Simulation summary

WC gives hexagonal diplatinum silicide a DOS within ~0.2 eV of E_F of 0.199 states/eV per atom.

DFT (PBEsol) gives LaScAl2O6 in Fm-3m a c44 of 147.8 GPa, a ν (Hill average) of 0.229, a speed of sound (longitudinal, polycrystalline) of 8.544 km/s, a transverse elastic wave velocity in the polycrystal of 5.067 km/s and an elastic Debye temperature θ_D of 772.4 K.

DFT (PBE) gives Ni3Zn2Al in P4/mmm (uniaxial strain ε = +1.2% along [110]) an a of 2.809 Å, a c-axis lattice parameter of 9.229 Å, a mass density of 7.612 g/cm^3, a mean nearest-neighbor separation of 2.494 Å, a shortest bond length from Al to its first coordination sphere of 2.471 Å and a largest Al–ligand distance in the first coordination shell of 2.809 Å.

WC gives AuVC2O6 in R-3 a net magnetic moment μ of 0.20 μB/atom.

HSE06@PBE predicts that CsBiF6 in R-3 (+1% biaxial strain in the (0001) plane) has a calculated lowest direct band-gap energy E_dir of 5.066 eV.

GW (G0W0 from PBEsol) predicts that Ge2Si in C2/m (ε_biax = +1% in the (001) plane) has a calculated lowest direct band-gap energy E_dir of 1.446 eV.

DFT (PBEsol) gives Li in Im-3m (started as I-43d) a mass density of 0.567 g/cm^3, a mean nearest-neighbor separation of 2.978 Å, an a of 3.439 Å and a d_min(Li–any atom) of 2.978 Å. Measurements on it find a density of 0.534 g/cm³ (specific gravity) and a = 3.51 Å (bcc, 298 K).

DFT (PBEsol) gives ordered Zr0.25Ti0.75O2 in Cm (under biaxial strain of +3% in the (010) plane, other dimensions fixed) a hole eff. mass (directional harmonic avg.) of 2.278 m0, an energy relative to the unstrained structure of 23.29 meV/atom and an average in-plane stress (σ_xx + σ_yy)/2 (tensile > 0) of 9.433 GPa.

DFT (LDA) gives MoReS4 in P-3m1 (at 6 GPa) a DOS within ~0.4 eV of E_F of 0.416 states/eV per atom.

DFT (PBEsol) gives ordered CuMnAs0.5Sb0.5 in P4mm a ΔE_f of 0.07 eV atom⁻¹.

DFT (PBE) predicts that LiPbN in P42/mmc (at 1.5 GPa) (remark: without LO-TO splitting) has an ω_max(Γ) of 749 1/cm.

SevenNet-l3i5 (machine-learned potential) gives TiWO4 in Pc a G_H of 63.87 GPa, a Hill Young's modulus E_H of 167.7 GPa, a ν (Hill average) of 0.313, a speed of sound (longitudinal, polycrystalline) of 5.577 km/s, a transverse elastic wave velocity in the polycrystal of 2.909 km/s and an elastic Debye temperature θ_D of 437.8 K.